Simulation summary

| formula | symmetry | case | theory | remark | result |
|---|---|---|---|---|---|
| Mg3MoN4 | Pmn2_1 | - | DFT-HSE06 | - | calculated smallest direct band-gap energy Eg,dir 4.34 eV |
| lead nickelate (PbNiO3) | R3c | neutral O-site vacancy, O-rich chemical potentials | DFT-r2SCAN | - | defect formation energy 1.95 eV |
| MgSb2O4 | P42/mbc | - | derived from HSE06, and from the study of self-trapping (r²SCAN, with the carrier's self-interaction removed), with any spin-orbit correction | - | calculated energy gap, corrected for any spin-orbit coupling, minus the depth of the self-trapped hole (STH) state measured from the VBM 2.47 eV |
| InSiTe3 | P-31m | - | DFT-HSE06 | - | calculated VBM–CBM gap 0.78 eV |
| Nb2InC MAX phase | P63/mmc | - | DFT-r2SCAN | - | rigidity modulus 104 GPa; E-modulus 260 GPa |
| boron thiophosphate (BPS4) | I222 | (013) surface | r²SCAN+rVV10 | - | surface energy per unit area 0.14 J m-2 |
| Sr2Ti6O11N2 | C2/m | - | DFT-HSE06 | - | calculated VBM–CBM gap 3.24 eV |
| Cu16Zn7BeGe8S32 | P-42m | (110) surface | DFT-r2SCAN | may be polar | surface energy per unit area 0.61 J m-2 |